The (1 1 0) face of WMoSi<sub>4</sub> (space group Imma) (3.9 Å slab) was studied in DFT-PBEsol (remark: doubtful), where its near-Fermi-level density of states (DOS, window half-width ≈ 0.2 eV) equals 0.374 states/eV per atom. Within LAK, substitutional Bi on the Ti site (site 3 of 3) in TiSiC<sub>2</sub> (space group P3m1) (sublattice concentration 1/9) (remark: doubtful: it includes the strain energy of another functional's geometry) is found to have a ΔE<sub>sub</sub> of 5.0 eV. A sheet of Sn<sub>2</sub>GeSe<sub>6</sub> was studied in PBE+D3(BJ), where its IP equals 5.9 eV. Within MACE-MPA-0 (machine-learned potential), Hf4Sc2FeSb2 (space group Amm2) is found to have an E<sub>f</sub> of -0.4 eV/atom.